Calculated properties

crystal & system & theory & remark & mean phonon relaxation rate due to defect scattering at 2 THz [ns⁻¹] & mean phonon relaxation rate due to defect scattering at 3 THz [ns⁻¹] & mean phonon relaxation rate due to defect scattering at 4 THz [ns⁻¹] & mean phonon relaxation rate due to defect scattering at 6 THz [ns⁻¹] & mean phonon relaxation rate due to defect scattering at 8 THz [ns⁻¹] & mean phonon relaxation rate due to defect scattering at 12 THz [ns⁻¹] \\
\hline
3C-CSi & Li$_{\mathrm{C}}$, defect charge +3, off-center Li resembling an interstitial next to a vacancy, scattering by free carriers excluded, 1e20 defects per cm³ & r2SCAN + T-matrix and Boltzmann transport & this method missed its lab check on dopants that give free carriers; the defect's scattering is probably a little low & 0.43 & 3.1 & 19 & 340 & 140 & 120 \\